Within r2SCAN, the asymmetric 90° grain boundary (1 0 0)/(0 1 0) in MnP-type NiSi (remark: not checked against measurements) is found to have an interfacial energy of the grain boundary of 1.07 J/m2. the gas-phase dissociative electron attachment e⁻ + Ru(EtCp)Me(CO)2 → Ru(EtCp)(CO)2⁻ + CH3 was studied in ωB97M-V//ωB97X-D3(BJ) (remark: not checked against measurements), where its 0 K thermochemical limit for the reaction equals 0.65 eV. a single Zn atom adsorbed on the bare (-111) surface of monoclinic ZrO2 was studied in HSE06+D3(BJ)//r²SCAN+rVV10 (remark: the same calculation in r2SCAN+rVV10 missed its lab check on metal adatoms), where its ΔE_ads from the free atom (negative = exothermic) equals -0.431 eV. Within a collision-limit estimate on r²SCAN-D4//PBE0-D3(BJ) with Lindemann falloff, the gas-phase reaction AlCpCl2 → AlCpCl + Cl (remark: not checked against measurements) is found to have a common logarithm of an upper bound to k in s⁻¹ at 300 °C, N2 bath gas at 100 Pa of -25.6.